Calculated properties

We ran r2SCAN molecular dynamics on one impact of a neutral 8 eV He atom on pristine W(100) (incident along the normal, on a line that passes 0.81 Å from W at the top and 1.67 Å from W 1.5 Å below the top, slab at 0 K, depths below the host's highest atom, negative above it) (remark: one trajectory, not a mean) and found that its depth of the projectile (at 19.3 fs) is -0.95 Å, its depth of the projectile (at 23.1 fs) is -1.10 Å, its depth of the projectile (at 30.5 fs) is -1.59 Å, its depth of the projectile (at 37.5 fs) is -2.22 Å, its depth of the projectile (at 44.3 fs) is -2.89 Å and its depth of the projectile (at 51.1 fs) is -3.56 Å.
We ran r2SCAN molecular dynamics on one impact of a neutral 25 eV He atom on H-terminated Si(100)-(2×1) (one H per dimer atom) (incident along the normal, on a line that passes 1.92 Å from Si 1.2 Å below the top and 0.14 Å from Si 2.5 Å below the top, slab at 0 K, depths below the host's highest atom, negative above it) (remark: the pseudopotentials make the closest collision's repulsion too low; one trajectory, not a mean) and found that its depth of the projectile (at 12.1 fs) is 1.56 Å, its depth of the projectile (at 13.1 fs) is 1.69 Å, its depth of the projectile (at 18.8 fs) is 0.74 Å, its depth of the projectile (at 23.6 fs) is -0.40 Å, its depth of the projectile (at 30.8 fs) is -2.10 Å and its depth of the projectile (at 35.6 fs) is -3.24 Å.
When one impact of a neutral 50 eV Ar atom on surface-fluorinated monoclinic HfO2(-111) (F areal density 18.3 nm⁻²) (incident along the normal, on a line that passes 1.14 Å from F 1.0 Å above the top and 1.30 Å from Hf 0.5 Å below the top, slab at 0 K, depths below the host's highest atom, negative above it) is calculated with r2SCAN molecular dynamics (remark: one trajectory, not a mean), the depth of the projectile (at 27.4 fs) is -0.44 Å, the depth of the projectile (at 28.3 fs) is -0.36 Å, the depth of the projectile (at 45.5 fs) is 0.55 Å, the depth of the projectile (at 114.2 fs) is 1.54 Å, the depth of the projectile (at 239.1 fs) is 1.62 Å and the depth of the projectile (at 323.1 fs) is 1.74 Å.
When one impact of a neutral 14.3 eV Xe atom on pristine Pt(111) (incident at 45° from the normal, on a line that passes 1.17 Å from Pt at the top and 1.94 Å from Pt at the top, slab at 0 K, depths below the host's highest atom, negative above it) is calculated with r2SCAN molecular dynamics (remark: one trajectory, not a mean), the depth of the projectile (at 84.3 fs) is -1.72 Å, the depth of the projectile (at 92.6 fs) is -1.67 Å, the depth of the projectile (at 134.2 fs) is -2.08 Å, the depth of the projectile (at 173.5 fs) is -2.73 Å, the depth of the projectile (at 232 fs) is -3.75 Å and the depth of the projectile (at 271.1 fs) is -4.43 Å.
When one impact of a neutral 14 eV Ar atom on graphite(0001) surface (incident at 60° from the normal, on a line that passes 1.42 Å from C at the top and 1.17 Å from C at the top, slab at 0 K, depths below the host's highest atom, negative above it) is calculated with r2SCAN molecular dynamics (remark: one trajectory, not a mean), the depth of the projectile (at 1.3 fs) is -3.40 Å, the depth of the projectile (at 9.2 fs) is -3.07 Å, the depth of the projectile (at 17.1 fs) is -2.75 Å, the depth of the projectile (at 25.1 fs) is -2.44 Å, the depth of the projectile (at 33.3 fs) is -2.17 Å and the depth of the projectile (at 42 fs) is -1.97 Å.
When one impact of a neutral 25 eV Ar atom on rearranged form of amorphous SiO2 with F (incident along the normal, aimed at a point 0.1 Å from the middle of the widest gap between the top atoms, on a line that passes 1.84 Å from F 0.5 Å below the top and 1.56 Å from O 1.2 Å below the top, slab at 0 K, depths below the host's highest atom, negative above it) is calculated with r2SCAN molecular dynamics (remark: one trajectory, not a mean; a learned potential made the glass), the depth of the projectile (at 39.8 fs) is 1.61 Å, the depth of the projectile (at 47 fs) is 2.18 Å, the depth of the projectile (at 55.6 fs) is 2.69 Å, the depth of the projectile (at 118 fs) is 2.71 Å, the depth of the projectile (at 224.2 fs) is 1.16 Å and the depth of the projectile (at 335.9 fs) is -0.24 Å.